Q: What does optB88-vdW//rev-vdW-DF2 give for the reaction Ru(EtCp)(dmpd)* → Ru(dmpd)* + (EtCp)* on Ru(0001) precovered with 0.6 (EtCp) per nm² (1.59 nm² cell, dmpd: 2,4-dimethylpentadienyl) (remark: the same calculation in rev-vdW-DF2 missed its lab check on clean surfaces' barriers; DFT didn't follow the whole path; the saddle is mainly another motion than the bond's breaking; the clean surface's value is doubtful)?
A: The transition-state energy relative to that on the clean surface, both referenced to the gas phase is 0.33 eV.

Q: What does optB88-vdW//rev-vdW-DF2 give for the elementary step HCOOH* → HCOO* + H* over Mo(110) in the presence of 1.7 adsorbed PhEt molecules per nm² (1.75 nm² cell, PhEt: ethylbenzene) (remark: the same calculation in rev-vdW-DF2 missed its lab check on clean surfaces' barriers; the search may have missed a lower arrangement of the layer; the clean surface's cell may differ in width)?
A: The transition-state energy relative to that on the clean surface, both referenced to the gas phase is -0.07 eV.